Simulation summary

Sr15LaBi12Br4 (space group P2, #3) / r²SCAN+rVV10 (remark: the magnetic order is undecided) / largest atomic moment 0.10 μB / magnetisation 0.01 T / size of the spin polarisation at Fermi level 78 %
Mn5Ti3GeO18 (space group Cm) / r²SCAN / largest atomic moment 2.52 μB / magnetisation 0.00 T / lead of parallel spins over the best other order -4 meV per magnetic atom
ZnMnS2 (space group P-4m2) / r²SCAN / largest atomic moment 4.12 μB / magnetisation 0.00 T / lead of parallel spins over the best other order -125 meV per magnetic atom
Rh3VO6 (space group R3) / r²SCAN+U (remark: the magnetic order is undecided) / largest atomic moment 1.50 μB / magnetisation 0.22 T / lead of parallel spins over the best other order 0.0 meV per magnetic atom